Simulation summary

MgPd$_{3}$O$_{7}$ (R$\bar{3}$, #148) by r²SCAN+rVV10 => ΔH$_{f}$ -0.94 eV atom⁻¹
KCr$_{7}$O$_{12}$ (R$\bar{3}$, #148) by DFT-r2SCAN => ΔH$_{f}$ -2.18 eV atom⁻¹
Sr$_{2}$Mg$_{2}$Ta$_{3}$Fe$_{2}$Ni$_{2}$Sb$_{5}$S$_{2}$ (I$\bar{4}$m2, #119) by DFT-r2SCAN => ΔH$_{f}$ -0.77 eV atom⁻¹
orthorhombic GeS (Pnma) by r²SCAN+rVV10 => ΔH$_{f}$ -0.27 eV atom⁻¹ [lab value: formation enthalpy = -69 kJ/mol (298 K)]
ThPt2CdBi2 (I-42d) by r²SCAN+rVV10 => ΔH$_{f}$ -0.63 eV atom⁻¹
AlOF (aluminum oxyfluoride) (Pmn2$_{1}$, #31) by DFT-r2SCAN => ΔH$_{f}$ -3.47 eV atom⁻¹
NiPt(CN)$_{6}$ (nickel hexacyanoplatinate) (Fm$\bar{3}$m, #225) by DFT-r2SCAN => ΔH$_{f}$ 0.32 eV atom⁻¹
NaTiOF3 (P21/c) by r²SCANh => ΔH$_{f}$ -3.44 eV atom⁻¹
Mg2VN3 (C2/m) by DFT-r2SCAN => ΔH$_{f}$ -1.04 eV atom⁻¹
ordered Sn$_{0.5}$Ge$_{0.5}$Se$_{0.25}$S$_{0.75}$ (Pm, #6) by rev-vdW-DF2 => ΔH$_{f}$ -0.41 eV atom⁻¹
CsSn$_{2}$GeSb$_{3}$ (Pnma, #62) by DFT-HSE06 => ΔH$_{f}$ -0.17 eV atom⁻¹
MgB$_{12}$C$_{2}$ (Imma, #74) by DFT-r2SCAN => ΔH$_{f}$ -0.19 eV atom⁻¹